Q: What does r2SCAN+rVV10 give for the band of the rock of CH3 bonded to Si (mixed with the antisymmetric Si-C stretch of CH3 bonded to Si; the 3rd highest in wavenumber of 3 such; 2 modes per cell) at the reacting site before the step O-SiMe3* + SiCl4 → O-SiCl3* + SiMe3Cl (earlier: SiMe3(NMe2) binds at O-H and loses NMe2 as HNMe2) on (101)-oriented alpha-cristobalite SiO$_2$ with 4.9 Q3 Si-OH surface sites per nm² (slab model with a cell area of 1.6 nm²) (remark: such values missed their lab check in r2SCAN+rVV10; less sure, as it couples to atoms that were held)?
A: The harmonic wavenumber of the band's lowest mode is 665 cm-1 and the harmonic wavenumber of the band's highest mode is 694 cm-1.